{"formula": "AlB2-type yttrium disilicide", "case": "Be dopant on a Si site, 1 in 16", "xc": "r2SCAN+SOC", "substitution energy [eV]": -0.79}
{"formula": "MgHgS2", "sg": "P1, #1", "case": "Cd dopant on a Mg site (site 1 of 2), 1 in 8", "xc": "r2SCAN-L", "remark": "doubtful: it includes the strain energy of another functional's geometry", "substitution energy [eV]": 1.64}
{"formula": "SrCa5S6", "sg": "C2/m", "case": "Bi substituting for S (site 1 of 2), 1 in 18", "xc": "SCAN+rVV10", "remark": "doubtful: it includes the strain energy of another functional's geometry", "substitution energy [eV]": 5.32}
{"formula": "Zr3CAs", "sg": "Cmcm, #63", "case": "Al dopant on an As site, 1 in 6", "xc": "PET-OMat-S (machine-learned potential)", "substitution energy [eV]": 2.04}
{"formula": "NbAu2", "sg": "P6/mmm, #191", "case": "Ni dopant on a Nb site, 1 in 9", "xc": "r2SCAN", "remark": "doubtful", "substitution energy [eV]": 1.74}
{"formula": "Mn2CoB2", "sg": "Cmmm, #65", "case": "Pd dopant on a Co site, 1 in 6", "xc": "SevenNet-0 (machine-learned potential)", "substitution energy [eV]": 0.16}
{"formula": "BaPd2PSb", "sg": "Fmmm, #69", "case": "Se dopant on a P site, 1 in 6", "xc": "r2SCAN", "substitution energy [eV]": -0.49}
{"formula": "Tl3TiOF5", "sg": "P1, #1", "case": "Sb dopant on a Ti site, 1 in 4", "xc": "PBEsol", "remark": "doubtful: two programs disagree under PBEsol", "substitution energy [eV]": 6.64}
{"formula": "gamma-trititanium pentoxide", "sg": "C2/c, #15", "case": "Ru dopant on a Ti site (site 2 of 2), 1 in 12", "xc": "PET-OMat-S (machine-learned potential)", "substitution energy [eV]": 4.85}
{"formula": "BaScAgS2Se", "sg": "Cmcm, #63", "case": "Co dopant on an Ag site, 1 in 6", "xc": "r2SCAN+rVV10", "remark": "doubtful: the run may have ended in a false, metastable or unconverged electronic or spin state", "substitution energy [eV]": 0.04}
{"formula": "ZrPd2O6", "sg": "P-31m, #162", "case": "Pt dopant on a Pd site, 1 in 6", "xc": "HSE06", "substitution energy [eV]": -0.67}
{"formula": "CsCeCdSe3", "sg": "Cmcm, #63", "case": "Ba dopant on a Cs site, 1 in 6", "xc": "PBEsol", "substitution energy [eV]": -0.16}
{"formula": "Cs2KNiF6", "sg": "Fm-3m, #225", "case": "Rb dopant on a Cs site, 1 in 8", "xc": "PBEsol", "remark": "doubtful", "substitution energy [eV]": 0.12}
{"formula": "Ca2MgAg3", "sg": "P-3m1, #164", "case": "Ta dopant on a Ca site (site 2 of 3), 1 in 12", "xc": "r2SCAN", "substitution energy [eV]": 2.33}
{"formula": "BaH2O7Cl2", "sg": "C2/c, #15", "case": "Te dopant on a Cl site, 1 in 4", "xc": "HSE06", "substitution energy [eV]": -1.69}
{"formula": "BaLaO", "sg": "P4/nmm", "case": "S substituting for O, 1 in 8", "xc": "r2SCAN", "substitution energy [eV]": 3.67}